| formula | case | theory | remark | binding energy (positive if bound) relative to 2 separate atoms of interstitial F 6.1 Å into the amorphous InGaZn₄O₇, Fermi level at the VBM of amorphous InGaZn₄O₇ [eV] | E_bind (>0 if bound) with respect to 2 separate F_i at 6.1 Å inside a-InGaZn₄O₇, EF at the a-InGaZn₄O₇ mid-gap [eV] | dissociation energy into 2 separate interstitial F atoms 6.1 Å into amorphous InGaZn₄O₇ (positive if bound), Fermi level at the conduction band minimum of amorphous InGaZn₄O₇ [eV] |
|---|---|---|---|---|---|---|
| missing O atom with 2 F atoms added, near the boundary of amorphous HfO₂ on amorphous InGaZn₄O₇ | at a depth of 0.6 Å in amorphous InGaZn₄O₇ from interface 1 | HSE | one site in one model; a nearby site is lower; a lower state of another sort isn't counted; includes a wider rearrangement of the stack; a lower structure may be missing; not checked against measurements | 2.26 | 2.26 | 2.26 |